First-principles data

Crystal & Symmetry & System & Theory & Remark & E$_{surf}$ [J/m2] \\
\hline
Ta2VW3 & Cmmm & (010) surface, 6.8 Å film & PET-MAD-S 1.6 (machine-learned potential) & - & 3.07 \\
Mg$_{3}$Li$_{2}$Au (10$\bar{1}$0) surface & P$\bar{3}$m1, no. 164 & 16.1 Å film & SevenNet-0 (machine-learned potential) & - & 0.59 \\
LaBa$_{2}$TaO$_{6}$ (010) surface & C2/m, no. 12 & 6.1 Å film & PW91 & doubtful: it includes the strain energy of another functional's geometry & 0.98 \\
TiMoFe$_{2}$ (110) surface & P4/mmm, no. 123 & 6.3 Å film & EAM (force field) & - & 1.98 \\
TaRu2Al & P4/mmm & (110) surface, 6.5 Å film & PET-OMAD-S (machine-learned potential) & - & 2.62 \\
Co2GaAl & P4/mmm & (110) surface, 8.0 Å film & LDA & doubtful: it includes the strain energy of another functional's geometry & 2.35 \\
CuNiAl (100) surface & I4mm, no. 107 & 7.4 Å film & GGA-PBEsol & doubtful: it includes the strain energy of another functional's geometry & 2.15 \\
ScTaRuFe (110) surface & P4mm, no. 99 & 4.4 Å film & SevenNet-l3i5 (machine-learned potential) & - & 1.48 \\
InAl2SbAs2 & Imm2 & (100) surface, 10.5 Å film & r²SCAN & - & 0.63 \\
TiRh & R-3m & (11-20) surface, 7.3 Å film & GGA-PBEsol & - & 2.05 \\
Zr$_{2}$Au (100) surface & I4/mmm, no. 139 & 6.6 Å film & PET-OMAD-S (machine-learned potential) & - & 1.79 \\
AlB2-type TaB2 & P6/mmm & (11-20) surface, 7.7 Å film & PET-OMat-S (machine-learned potential) & - & 2.49 \\